DFT-HSE06 gives 4H-carborundum (4H, hexagonal Si site) a distance from Si to C (the 4 nearest C) of 1.88 Å and a stretching force constant between Si and C (the 4 nearest C) of 10.5 eV/Å².
DFT-r2SCAN predicts that interstitial Si in C [Fd-3m] (neutral, 2 unpaired electrons) has a distance from Si to C (the nearest C) of 1.68 Å, a stretching force constant between Si and C (the nearest C) of 29.2 eV/Å², a distance from Si to C (the 2nd to 3rd nearest C) of 1.72 Å, a stretching force constant between Si and C (the 2nd to 3rd nearest C) of 28.8 eV/Å², a distance from Si to C (the 4th nearest C) of 1.73 Å and a stretching force constant between Si and C (the 4th nearest C) of 26.6 eV/Å².